formula; case; functional; remark; result
amorphous ternary oxide containing gallium and zinc in a mole ratio of 5 to 1; O atom (neighbours Ga at 1.81 Å (which has 4 O), Ga at 1.83 Å (4 O), Zn at 2.27 Å (5 O)), pristine structure from quench run 7, 1 eV line broadening, absolute energy scale set by the measured peak of ZnO; r2SCAN with half a core hole; "such values missed their lab check; a learned potential made the glass"; "onset of the O K-edge absorption (where the cross-section reaches 0.25 Mb) 532.27 eV; centroid of the O K-edge absorption (over 528 to 548 eV) 538.75 eV; peak energy of the O K-edge absorption (1st of 2 peaks) 536.5 eV; peak energy of the O K-edge absorption (2nd of 2 peaks) 538.0 eV"
amorphous mixed oxide of indium, gallium and zinc in the atomic proportions 1:4:1; mean spectrum of 8 random O atoms, pristine structure from quench run 3, 1 eV line broadening, absolute energy scale set by the measured peak of ZnO; LAK with a full core hole on r2SCAN geometries; "such values missed their lab check; a learned potential made the glass"; "onset of the O K-edge absorption (where the cross-section reaches 0.25 Mb) 532.27 eV; centroid of the O K-edge absorption (over 528 to 548 eV) 538.75 eV; peak energy of the O K-edge absorption (1st of 2 peaks) 535.3 eV; peak energy of the O K-edge absorption (2nd of 2 peaks) 538.3 eV"
amorphous ternary oxide containing gallium and zinc in a mole ratio of 1 to 2; O atom (neighbours Ga at 1.81 Å (which has 4 O), Ga at 1.83 Å (4 O), Zn at 2.01 Å (4 O)), pristine structure from quench run 3, 1 eV line broadening, absolute energy scale set by the measured peak of ZnO; LAK with a full core hole on r2SCAN geometries; "such values missed their lab check; a learned potential made the glass"; "onset of the O K-edge absorption (where the cross-section reaches 0.25 Mb) 532.60 eV; centroid of the O K-edge absorption (over 528 to 548 eV) 538.61 eV; peak energy of the O K-edge absorption (the only peak) 535.0 eV"
amorphous ternary oxide containing gallium and zinc in a mole ratio of 1 to 5; O atom (neighbours Zn at 1.92 Å (which has 4 O), Zn at 1.96 Å (4 O), Zn at 2.04 Å (5 O), Zn at 2.07 Å (4 O)), pristine structure from quench run 3, 1 eV line broadening, absolute energy scale set by the measured peak of ZnO; LAK with a full core hole on r2SCAN geometries; "such values missed their lab check; a learned potential made the glass"; "onset of the O K-edge absorption (where the cross-section reaches 0.25 Mb) 531.90 eV; centroid of the O K-edge absorption (over 528 to 548 eV) 538.46 eV; peak energy of the O K-edge absorption (1st of 2 peaks) 535.3 eV; peak energy of the O K-edge absorption (2nd of 2 peaks) 545.5 eV"
amorphous InGaZnO4 of low density (5.53 g/cm³); "O atom (neighbours Zn at 1.91 Å (which has 3 O), Ga at 1.93 Å (4 O), Zn at 2.12 Å (4 O), In at 2.26 Å (5 O); 2.48 Å from the defect) at an O vacancy (charge +2; the missing O was bonded to 2 In and 1 Zn; nearest metals In at 2.2 Å, In at 2.4 Å, Zn at 2.6 Å, Zn at 3.7 Å and Zn at 3.7 Å), 1 eV broadening, energy scale calibrated to ZnO's measured peak"; r2SCAN with a full core hole; "such values missed their lab check; a learned potential made the glass"; "onset of the O K-edge absorption (where the cross-section reaches 0.25 Mb) 532.12 eV; centroid of the O K-edge absorption (over 528 to 548 eV) 538.28 eV; peak energy of the O K-edge absorption (1st of 2 peaks) 535.1 eV; peak energy of the O K-edge absorption (2nd of 2 peaks) 539.2 eV"
amorphous ternary oxide containing indium and zinc in a mole ratio of 1 to 1; "O atom (of a hydroxyl; neighbours Zn at 2.06 Å (which has 5 O), Zn at 2.14 Å (6 O), In at 2.18 Å (6 O); H at 0.972 Å; 0.97 Å from the defect) at interstitial H (charge +1; as a hydroxyl; nearest metals Zn at 2.5 Å, Zn at 2.5 Å, Zn at 2.5 Å, In at 2.7 Å and In at 2.8 Å), 1 eV broadening applied, energy calibrant: measured ZnO peak"; r2SCAN with a full core hole; "such values missed their lab check; a learned potential made the glass; includes a lasting rearrangement of the glass"; "onset of the O K-edge absorption (where the cross-section reaches 0.25 Mb) 533.54 eV; centroid of the O K-edge absorption (over 528 to 548 eV) 539.46 eV; peak energy of the O K-edge absorption (1st of 2 peaks) 536.9 eV; peak energy of the O K-edge absorption (2nd of 2 peaks) 539.6 eV"
amorphous mixed oxide of indium, gallium and zinc in the atomic proportions 2:1:1; O atom (neighbours Ga at 1.85 Å (which has 4 O), Zn at 1.99 Å (4 O), In at 2.12 Å (6 O), In at 2.33 Å (5 O)), pristine structure from quench run 5, 1 eV line broadening, absolute energy scale set by the measured peak of ZnO; LAK with a full core hole on r2SCAN geometries; "such values missed their lab check; a learned potential made the glass"; "onset of the O K-edge absorption (where the cross-section reaches 0.25 Mb) 532.56 eV; centroid of the O K-edge absorption (over 528 to 548 eV) 538.67 eV; peak energy of the O K-edge absorption (1st of 2 peaks) 534.3 eV; peak energy of the O K-edge absorption (2nd of 2 peaks) 538.2 eV"
amorphous ternary oxide containing indium and gallium in a mole ratio of 1 to 1; O atom (neighbours Ga at 1.83 Å (which has 4 O), Ga at 1.86 Å (5 O), In at 2.16 Å (6 O)), pristine structure from quench run 6, 1 eV line broadening, absolute energy scale set by the measured peak of ZnO; LAK with a full core hole on r2SCAN geometries; "such values missed their lab check; a learned potential made the glass"; "onset of the O K-edge absorption (where the cross-section reaches 0.25 Mb) 532.78 eV; centroid of the O K-edge absorption (over 528 to 548 eV) 538.56 eV; peak energy of the O K-edge absorption (1st of 2 peaks) 534.7 eV; peak energy of the O K-edge absorption (2nd of 2 peaks) 536.6 eV"
amorphous ternary oxide containing indium and zinc in a mole ratio of 1 to 3; O atom (of those within 4 Å) whose 1s level changes most at an O vacancy (charge 0); r2SCAN with half a core hole; "such values missed their lab check; a learned potential made the glass; most sites may ionize in a larger cell; some sites aren't minima in HSE06; some sites include a lasting rearrangement of the glass"; "onset of the O K-edge absorption (where the cross-section reaches 0.25 Mb, with 1 eV broadening, calibrated to ZnO's measured peak, mean over the 11 sites where it's bonded to 1 In and 3 Zn) 531.24 eV; onset of the O K-edge absorption (where the cross-section reaches 0.25 Mb, with 1 eV broadening, calibrated to ZnO's measured peak, mean over the 7 sites where it's bonded to 4 Zn) 531.71 eV; centroid of the O K-edge absorption (over 528 to 548 eV, with 1 eV broadening, calibrated to ZnO's measured peak, mean over 27 sites) 538.60 eV; centroid of the O K-edge absorption (over 528 to 548 eV, with 1 eV broadening, calibrated to ZnO's measured peak, lowest of 27 sites) 537.94 eV; centroid of the O K-edge absorption (over 528 to 548 eV, with 1 eV broadening, calibrated to ZnO's measured peak, highest of 27 sites) 539.16 eV; scatter (1σ) of the centroid of the O K-edge absorption (over 27 sites) 0.33 eV"
amorphous In-Ga-Zn oxide (In:Ga:Zn = 1:1:4); hydroxyl's O at interstitial H (charge +1); LAK with a full core hole on r2SCAN geometries; "such values missed their lab check; a learned potential made the glass; most sites include a lasting rearrangement of the glass"; "onset of the O K-edge absorption (where the cross-section reaches 0.25 Mb, with 1 eV broadening, calibrated to ZnO's measured peak, mean over the 5 sites where it's bonded to 3 Zn) 533.65 eV; centroid of the O K-edge absorption (over 528 to 548 eV, with 1 eV broadening, calibrated to ZnO's measured peak, mean over 23 sites) 539.49 eV; centroid of the O K-edge absorption (over 528 to 548 eV, with 1 eV broadening, calibrated to ZnO's measured peak, lowest of 23 sites) 539.06 eV; centroid of the O K-edge absorption (over 528 to 548 eV, with 1 eV broadening, calibrated to ZnO's measured peak, highest of 23 sites) 539.92 eV; scatter (1σ) of the centroid of the O K-edge absorption (over 23 sites) 0.23 eV; centroid of the O K-edge absorption (over 528 to 548 eV, with 1 eV broadening, calibrated to ZnO's measured peak, mean over the 4 sites where it's bonded to 1 Ga and 2 Zn) 539.58 eV"
amorphous ternary oxide containing indium and gallium in a mole ratio of 2 to 1; "O atom (neighbours Ga at 1.92 Å (which has 6 O), Ga at 1.97 Å (5 O), In at 2.06 Å (5 O); 2.52 Å from the defect) at an O vacancy (charge 0; the missing O was bonded to 2 In and 1 Ga; nearest metals Ga at 1.5 Å, In at 1.9 Å, In at 2.4 Å, In at 3.2 Å and Ga at 3.3 Å), 1 eV broadening applied, energy calibrant: measured ZnO peak"; r2SCAN with a full core hole; "such values missed their lab check; a learned potential made the glass"; "onset of the O K-edge absorption (where the cross-section reaches 0.25 Mb) 531.93 eV; centroid of the O K-edge absorption (over 528 to 548 eV) 538.86 eV; peak energy of the O K-edge absorption (1st of 3 peaks) 534.5 eV; peak energy of the O K-edge absorption (2nd of 3 peaks) 538.2 eV; peak energy of the O K-edge absorption (3rd of 3 peaks) 542.0 eV"
amorphous ternary oxide containing indium and gallium in a mole ratio of 1 to 2; O atom (neighbours Ga at 1.91 Å (which has 5 O), In at 2.07 Å (5 O), In at 2.15 Å (7 O)), pristine structure from quench run 3, 1 eV line broadening, absolute energy scale set by the measured peak of ZnO; r2SCAN with half a core hole; "such values missed their lab check; a learned potential made the glass"; "onset of the O K-edge absorption (where the cross-section reaches 0.25 Mb) 531.69 eV; centroid of the O K-edge absorption (over 528 to 548 eV) 538.93 eV; peak energy of the O K-edge absorption (1st of 3 peaks) 533.6 eV; peak energy of the O K-edge absorption (2nd of 3 peaks) 536.2 eV; peak energy of the O K-edge absorption (3rd of 3 peaks) 538.4 eV"
amorphous mixed oxide of indium, gallium and zinc in the atomic proportions 2:3:1; O atom (neighbours Ga at 1.89 Å (which has 4 O), Zn at 2.11 Å (5 O), In at 2.19 Å (6 O), In at 2.43 Å (5 O)), pristine structure from quench run 5, 1 eV line broadening, absolute energy scale set by the measured peak of ZnO; r2SCAN with half a core hole; "such values missed their lab check; a learned potential made the glass"; "onset of the O K-edge absorption (where the cross-section reaches 0.25 Mb) 531.32 eV; centroid of the O K-edge absorption (over 528 to 548 eV) 538.62 eV; peak energy of the O K-edge absorption (1st of 3 peaks) 534.5 eV; peak energy of the O K-edge absorption (2nd of 3 peaks) 537.6 eV; peak energy of the O K-edge absorption (3rd of 3 peaks) 540.0 eV"
amorphous In-Ga-Zn oxide (In:Ga:Zn = 3:2:1); "O atom (neighbours Ga at 1.89 Å (which has 4 O), In at 2.22 Å (6 O), Zn at 2.25 Å (5 O), In at 2.46 Å (6 O), In at 2.54 Å (4 O); 3.01 Å from the defect) at an O vacancy (charge 0; the missing O was bonded to 1 In, 1 Ga and 1 Zn; nearest metals In at 1.8 Å, Ga at 2.5 Å, Zn at 2.6 Å, Zn at 2.7 Å and In at 3.3 Å), 1 eV broadening, energy scale calibrated to ZnO's measured peak"; r2SCAN with half a core hole; "such values missed their lab check; a learned potential made the glass; it may ionize in a larger cell"; "onset of the O K-edge absorption (where the cross-section reaches 0.25 Mb) 530.97 eV; centroid of the O K-edge absorption (over 528 to 548 eV) 538.27 eV; peak energy of the O K-edge absorption (1st of 3 peaks) 533.1 eV; peak energy of the O K-edge absorption (2nd of 3 peaks) 537.4 eV; peak energy of the O K-edge absorption (3rd of 3 peaks) 540.9 eV"
amorphous mixed oxide of indium, gallium and zinc in the atomic proportions 2:1:3; O atom (neighbours In at 2.05 Å (which has 5 O), Zn at 2.16 Å (5 O), In at 2.28 Å (6 O), In at 2.29 Å (6 O)), pristine structure from quench run 6, 1 eV line broadening, absolute energy scale set by the measured peak of ZnO; LAK with a full core hole on r2SCAN geometries; "such values missed their lab check; a learned potential made the glass"; "onset of the O K-edge absorption (where the cross-section reaches 0.25 Mb) 531.07 eV; centroid of the O K-edge absorption (over 528 to 548 eV) 538.05 eV; peak energy of the O K-edge absorption (1st of 2 peaks) 532.9 eV; peak energy of the O K-edge absorption (2nd of 2 peaks) 539.9 eV"
amorphous ternary oxide containing indium and gallium in a mole ratio of 3 to 1; O atom (neighbours In at 2.07 Å (which has 5 O), In at 2.13 Å (6 O), In at 2.14 Å (5 O)), pristine structure from quench run 8, 1 eV line broadening, absolute energy scale set by the measured peak of ZnO; r2SCAN with half a core hole; "such values missed their lab check; a learned potential made the glass"; "onset of the O K-edge absorption (where the cross-section reaches 0.25 Mb) 531.17 eV; centroid of the O K-edge absorption (over 528 to 548 eV) 538.54 eV; peak energy of the O K-edge absorption (1st of 4 peaks) 533.6 eV; peak energy of the O K-edge absorption (2nd of 4 peaks) 536.2 eV; peak energy of the O K-edge absorption (3rd of 4 peaks) 540.9 eV; peak energy of the O K-edge absorption (4th of 4 peaks) 543.7 eV"